Calculated properties

Compound & Space group & Case & Functional & Remark & Result & experiment \\
\hline
Si3O5Br2 & No. 82 & - & DFT-HSE06 & - & computed min. direct gap 6.43 eV & - \\
Ti2TcCo & Fm-3m & - & DFT-r2SCAN & - & total magnetic moment per atom 0.0 μB per atom & - \\
Zn2TaN3 & No. 36 & - & HSE06+D3 & - & atomic volume 12 Å3/atom & - \\
three-coordinate fluorine with a neighboring silicon atom in polar-phase HfO2 at a relative chemical potential Δμ(O) of −4.5 eV & - & - & VASP (PBEsol, Makov-Payne) & - & first-electron trap depth 0.544 eV; optical ionisation energy of the first captured electron 2.37 eV; binding energy 0.195 eV & - \\
scandium aluminate perovskite & - & - & DFT-r2SCAN & - & E_form -3.6 eV per atom & - \\
LuSnSbO6 & No. 149 & - & DFT-r2SCAN & - & total magnetic moment per atom 0.0 μB per atom & - \\
RbBiF4 & No. 141 & - & DFT-r2SCAN & - & computed energy band gap 5.0 eV & - \\
YPt2Si2 & No. 129 & H_i & DFT-r2SCAN & - & binding energy (BE) of one additional H atom -0.55 eV; volume occupied by a single inserted H atom 1.9 Å³; change in the cell's net magnetic moment due to a single hydrogen interstitial 0.00 μ_B & - \\
Ba3SnO & Imma & (100) surface, another cut & r2SCAN+rVV10 & - & surface energy σ 1.0 J/m^2 & - \\
InSe–GaSe alloy (10% GaSe) doped with Cd to 10^17.6 cm⁻³ and grown at 650 °C, anion share 0.9 and a hydrogen partial pressure of 10^0 bar & - & - & our DFT code (r2SCAN) & in holes, at the solubility limit & log₁₀ of the upper limit on doping in cm⁻³ 17.59 & - \\
TmCuO2 & No. 194 & - & DFT-r2SCAN & 4f moments left out & total magnetic moment per atom 0.0 μB per atom & - \\
LaCu2Sn2 & No. 129 & - & DFT-r2SCAN & - & D_calc 7.79 g/cc; decomposition energy ΔEd (compound minus competing phases) -23 meV/atom; crystal binding energy relative to isolated atoms 4.13 eV per atom; DOS at the Fermi level 0.39 per eV per atom & - \\
3C-BN (thickness 10 µm, doping 5e16 cm⁻³) & - & - & Quantum ESPRESSO (PBE) & - & reverse breakdown voltage 1020 V; electron drift speed at breakdown 1.43 10⁷ cm/s; hole impact ionization threshold energy 6.37 eV & - \\
RbICl & No. 139 & - & DFT-HSE06 & - & computed energy band gap 2.8 eV & - \\
boron oxide-II & - & - & DFT-r2SCAN & - & E_form -2.5 eV per atom & B2O3 (phase not stated): formation enthalpy = -1271.9 kJ/mol (single crystal, 298.15 K, fluorine combustion calorimetry) \\
(001) ThOsIrAsP surface & No. 129 & - & PET-MAD, on structures that it relaxed and DFT didn't & on the Th side of (001), with the saddle 0.77 eV below the gas & MLIP activation barrier Ea for N2 dissociation from the gas phase at MLIP-optimized geometries 0.00 eV & - \\
Hf8Ni9Sn8 & P-4m2 & - & DFT-r2SCAN & - & total magnetic moment per atom 0.0 μB per atom & - \\
crystal of GaSb grown at anion share 0.5 and a temperature of 700 °C, with zinc doping of 10^18 per cm³ & - & - & VASP (PBEsol with hybrid band edges) & - & log10 hole carrier concentration (cm-3) 18.58; log10 of the number of compensating elementary charges per cm³ 15.46; log₁₀ of the solute saturation concentration in cm⁻³ 20.33; supersaturation (μ − μ_sat) -0.869 eV & - \\
PbLaSnF7 & Cm & - & DFT-r2SCAN & - & total magnetic moment per atom 0.0 μB per atom & - \\
(10-10) DyCo3B2 surface & No. 191 & - & RPBE & - & RPBE energy barrier for dissociative chemisorption of N2(g) 0.13 eV; ΔE‡(N2* dissociation, RPBE) 1.41 eV; ETS for N2 dissociation in RPBE -0.20 eV; RPBE molecular adsorption energy of N2 -1.61 eV; final-state energy EFS for N2 dissociation (adjacent fragments, RPBE) -0.95 eV & - \\
RbK3S4 & No. 164 & - & r2SCAN+rVV10 & - & computed energy band gap 1.8 eV & - \\
Al2Ga2As3P (thickness 1.6 um, dopant conc. 1E+15 cm-3) & - & - & DFT-PBEsol & - & energy of formation from the binary constituents 16.0 meV/atom & - \\
HfSiTe (hafnium silicon telluride) & No. 129 & - & r2SCAN+rVV10 & - & E_form -0.8 eV per atom & - \\
Li2Ni2O3 & No. 47 & - & DFT-r2SCAN & - & site magnetic moment (max.) 1.55 μ_B; magnetization 0.00 T; min(E_non-FM) − EFM -62 meV per magnetic atom & - \\
BaSn3O4 & No. 190 & - & DFT-r2SCAN & - & D_calc 5.93 g/cc; decomposition energy ΔEd (compound minus competing phases) 33 meV/atom; crystal binding energy relative to isolated atoms 4.75 eV per atom & - \\
Bi2NF3 & No. 115 & - & DFT-HSE06 & - & computed min. direct gap 3.32 eV & - \\
orthorhombic yttrium orthoaluminate & - & - & DD-r2SCANH with spin-orbit coupling & - & computed energy band gap 8.6 eV & - \\
H on diamond (111) & - & - & VASP (PBE) & - & grafting energy (ΔE_graft) 0.000 eV per site; surface electron affinity -0.868 eV & - \\
Li2PbZnO4 & I-42m & - & r2SCAN+rVV10 & - & total magnetic moment per atom 0.0 μB per atom & - \\
BaSb2F12 (barium hexafluoroantimonate) & No. 2 & - & r2SCAN+rVV10 & - & hole polaron level depth (ε_pol − E_VBM) 4.25 eV; self-trapped hole (STH) binding energy 1.55 eV & - \\
Si: silicon with 1 C and 2 In added, and 2 Si removed, structure b70085 & - & - & our DFT code (PBEsol) & - & energy referenced to the starting point -1.30 eV & - \\
ScHfF7 & No. 105 & - & DFT-r2SCAN & - & D_calc 4.66 g/cc; decomposition energy ΔEd (compound minus competing phases) 52 meV/atom; crystal binding energy relative to isolated atoms 5.94 eV per atom & - \\